Simulation summary

* amorphous InGaZnO4 (a-InGaZnO4), In atom (neighbours O at 2.08, 2.10, 2.16, 2.20 and 2.25 Å; nearest metal Ga at 2.92 Å; 5.0 Å from the defect) at an O vacancy (charge +1; the missing O was bonded to 3 In; nearest metals In at 1.9 Å, In at 2.0 Å, In at 2.2 Å, Zn at 3.1 Å and In at 3.2 Å): DFT-r2SCAN (remark: not checked against measurements; a learned potential made the glass; it may ionize in a larger cell; this method's Ga and In couplings were 30 to 70% too small in two measured radicals; the isotropic part lacks core polarization; this form is never the stable one in HSE06) isotropic part of the ¹¹⁵In hyperfine tensor 140 MHz, smallest-magnitude eigenvalue of the In-115 hyperfine matrix 138 MHz, principal value of A(¹¹⁵In) with the second-largest magnitude 138 MHz, largest-magnitude principal value of the ¹¹⁵In hyperfine tensor 143 MHz
* α-cristobalite SiO2(101) with 4.9 single silanols per nm², etch step (*NH)(*O)2SiF + HF(g) + NH3(g) → (*NH)(*O)SiF2 + *OH + NH3(g) (HF breaking the Si-O back bond, with NH3 as the proton's relay; NH in place of one of the site's O neighbours), 1.63 nm² cell: rev-vdW-DF2//r2SCAN+rVV10 (remark: r2SCAN+rVV10 missed its lab check on barriers; a barrierless path may exist; the saddle may be that of another motion) relative TS energy (separated reactants = 0) -0.26 eV, reverse energy barrier ΔE‡ relative to an intermediate 0.13 eV
* transfer of CH3CH from adsorbed Ru(CH3CH) to the Ru(10-15) surface, leaving a Ru adatom: harmonic transition-state theory on rev-vdW-DF2 (remark: this method missed its lab check on barriers) log₁₀ of the forward rate constant kf (s⁻¹) at 200 °C 5.2, log₁₀ of the forward rate constant kf (s⁻¹) at 300 °C 6.6, log₁₀ of the forward rate constant kf (s⁻¹) at 400 °C 7.5, common logarithm of the rate constant of the back reaction in s⁻¹ per site, at 300 °C and unit coverages 7.3